Computed values

According to HSE06, 4H-ZnS (at 7.5 gigapascals) has a computed minimum vertical band gap of 3.743 eV. Measurements on ZnS (4H, P63mc) at ambient pressure find a band gap of 3.85 eV.

At the r2SCANh level, NbTaMg4N6 (Cm) (under biaxial strain of +2.4% in the (100) plane, other dimensions fixed) shows a computed minimum vertical band gap of 4.024 eV.

According to HSEsol, SbSCl (P3m1) has a computed minimum vertical band gap of 1.702 eV.

According to HSE06, W2InCsO8 (P-3m1) (-1% biaxial strain parallel to (10-10)) has a computed minimum vertical band gap of 6.349 eV.

According to HISS, Al4InPAs4 (R3m) (+1.5% axial strain in the [0001] direction) has a computed minimum vertical band gap of 2.136 eV.

At the PBEsol level, Al5In2P3As4 (R3m) (-4.5% axial strain in the [0001] direction) shows a computed minimum vertical band gap of 1.225 eV.

At the PBEsol level, LaKS2 (R-3m) (+1.5% axial strain in the [1-100] direction) shows a computed minimum vertical band gap of 2.763 eV.

According to HISS, WF3 (C2/m) has a computed minimum vertical band gap of 1.285 eV.